Simulation summary

We ran DFT (r2SCAN) on bismuth replacing silicon (5-fold site) in GaPt$_7$Ca$_2$Si$_3$ (space group I-4m2, tetragonal) (1 in 6) and found that its density of states within about 0.4 eV of the Fermi level is 0.311 states/eV per atom.
When neutral interstitial helium in RuCr$_2$ (space group Fd-3m, cubic) (24-atom cell) is calculated with DFT (r2SCAN), the density of states within about 0.4 eV of the Fermi level is 0.743 states/eV per atom.
We ran BLYP on tellurium replacing selenium in Bi$_4$SeS (space group P-3m1, trigonal) (1 in 6) and found that its density of states within about 0.4 eV of the Fermi level is 0.501 states/eV per atom.
When Ga substituting for Si (next to 10 Ni) in CoNi7Si2Ge2 (space group Pm) (1 in 4) is calculated with DFT (r2SCAN), the density of states within about 0.4 eV of the Fermi level is 0.461 states/eV per atom.
We ran HSE12s on palladium replacing copper (site 3 of 3) in Cu$_2$C$_3$S$_3$ (space group P-1, triclinic) (1 in 8) (remark: doubtful: it relaxed to a cell whose proportions differ from the given one's by over 8%) and found that its density of states within about 0.4 eV of the Fermi level is 0.168 states/eV per atom.
When Sn substituting for Si in ZrNi2Si2 (space group I4/mmm) (1 in 10) is calculated with HSE03, the density of states within about 0.4 eV of the Fermi level is 0.408 states/eV per atom.
We ran DFT (r2SCAN) on tungsten replacing tin (5-fold site) in SnZrS$_3$Se (space group P1, triclinic) (1 in 4) and found that its density of states within about 0.4 eV of the Fermi level is 0.161 states/eV per atom.
We ran SCAN+rVV10 on Fe$_2$MnScC (space group P4/mmm, tetragonal) and found that its density of states within about 0.4 eV of the Fermi level is 0.751 states/eV per atom, its spin polarisation near the Fermi level is -52.83 % and its largest spin moment on one atom is 1.972 μB.
When IrRu$_3$S$_8$ (space group R-3, rhombohedral) is calculated with DFT (r2SCAN), the density of states within about 0.4 eV of the Fermi level is 0.345 states/eV per atom and the energy of mixing from IrS2 and RuS2 in the Pa-3 structure is 1.351 meV/atom.
When a neutral Al vacancy (site 2 of 4) in YZr3Al8 (space group P3m1) (36-atom cell) is calculated with hybrid DFT (HSE06), the density of states within about 0.4 eV of the Fermi level is 0.447 states/eV per atom.
We ran HSEsol on Y6As2Sb3Bi (space group P-1) and found that its density of states within about 0.4 eV of the Fermi level is 0.093 states/eV per atom.
We ran vdW-DF-cx on MoReS3Te (space group Pmn21) and found that its density of states within about 0.4 eV of the Fermi level is 0.596 states/eV per atom.
We ran r²SCAN+SOC on Rh$_3$GeBi$_2$ (space group Cm, monoclinic) and found that its density of states within about 0.4 eV of the Fermi level is 0.505 states/eV per atom.
When aluminum replacing lead in PbSi$_3$ (space group P-4m2, tetragonal) (1 in 8) is calculated with DFT (PBEsol), the density of states within about 0.4 eV of the Fermi level is 0.207 states/eV per atom.
When Al$_4$Co$_3$Rh (space group P4/mmm, tetragonal) is calculated with DFT (r2SCAN) (remark: doubtful: the cells may be in different spin or electronic states, so their differences needn't come from the stated change), the density of states within about 0.4 eV of the Fermi level is 0.425 states/eV per atom.
We ran r²SCAN+SOC on hafnium replacing tantalum (site 1 of 2) in Nb$_8$Ta$_3$ (space group C2/m, monoclinic) (16.7% Hf) and found that its density of states within about 0.4 eV of the Fermi level is 1.360 states/eV per atom.
We ran hybrid DFT (HSE06) on Al$_4$CuNiW$_2$ (space group Pmmm, orthorhombic) and found that its density of states within about 0.4 eV of the Fermi level is 0.351 states/eV per atom.
When CuZrGe (space group I4/mmm, tetragonal) is calculated with DFT (r2SCAN), the density of states within about 0.4 eV of the Fermi level is 0.331 states/eV per atom.
We ran hybrid DFT (HSE06) on As substituting for Al (site 3 of 3) in FeAl6 (space group Cmcm) (1 in 24) and found that its density of states within about 0.4 eV of the Fermi level is 0.284 states/eV per atom.
When arsenic replacing silicon in Cu$_2$LaGeSi (space group I4mm, tetragonal) (1 in 5) is calculated with HISS, the density of states within about 0.4 eV of the Fermi level is 0.181 states/eV per atom.
When germanium replacing arsenic in Al$_2$PAs (space group P-6m2, hexagonal) (1 in 9) is calculated with rev-vdW-DF2, the density of states within about 0.4 eV of the Fermi level is 0.217 states/eV per atom.
We ran DFT (r2SCAN) on mercury replacing zinc in Zn$_3$LaMg$_2$ (space group P6/mmm, hexagonal) (1 in 18) and found that its density of states within about 0.4 eV of the Fermi level is 0.410 states/eV per atom.
We ran HSE06+D3(BJ) on a neutral vacancy on the sulfur sublattice (site 1 of 4) in MoNb$_2$TaS$_8$ (space group Pmm2, orthorhombic) (24-atom cell) (remark: doubtful: the average over energy may be far from the value at the Fermi level itself, and can even change the other way) and found that its density of states within about 0.4 eV of the Fermi level is 0.339 states/eV per atom.
When a neutral vacancy on the oxygen sublattice in Ti$_5$O (space group C2/c, monoclinic) (36-atom cell) is calculated with DFT (r2SCAN), the density of states within about 0.4 eV of the Fermi level is 0.828 states/eV per atom.
We ran DFT (r2SCAN) on Al10As5P3Sb2 (space group Pm) and found that its density of states within about 0.4 eV of the Fermi level is 0.265 states/eV per atom.
We ran DFT (PBEsol) on Al$_8$Ag$_8$CaSr$_3$ (space group I4mm, tetragonal) and found that its density of states within about 0.4 eV of the Fermi level is 0.515 states/eV per atom and its energy of mixing from SrAg2Al2 and CaAg2Al2 in the P4/nmm structure is 0.542 meV/atom.
When a neutral Nb vacancy in NbWS3Se (space group Pm) (36-atom cell) is calculated with rVV10, the density of states within about 0.4 eV of the Fermi level is 0.508 states/eV per atom.
When a neutral vacancy on the oxygen sublattice in AlY$_3$O (space group Pm-3m, cubic) (40-atom cell) is calculated with DFT (LDA), the density of states within about 0.4 eV of the Fermi level is 0.601 states/eV per atom.
We ran hybrid DFT (HSE06) on SnY$_4$SbS$_2$ (space group P2/m, monoclinic) and found that its density of states within about 0.4 eV of the Fermi level is 0.273 states/eV per atom, its shear modulus (Hill average) is 43.62 GPa, its Young's modulus (Hill average) is 108.5 GPa, its highest zone-centre vibration of the computed cell is 241.7 cm⁻¹, its Poisson's ratio (Hill average) is 0.244 and its longitudinal speed of sound in a polycrystal is 4.883 km/s.
We ran rev-vdW-DF2 on a neutral vacancy on the tellurium sublattice (site 1 of 2) in Sc$_6$Ge$_2$PTe$_3$ (space group C2/m, monoclinic) (36-atom cell) and found that its density of states within about 0.4 eV of the Fermi level is 0.390 states/eV per atom.
When ZnPdY (space group P31m, trigonal) is calculated with r²SCAN+SOC, the density of states within about 0.4 eV of the Fermi level is 0.623 states/eV per atom.
When Ni8In3AuZn4 (space group Immm) is calculated with DFT (r2SCAN), the density of states within about 0.4 eV of the Fermi level is 0.447 states/eV per atom.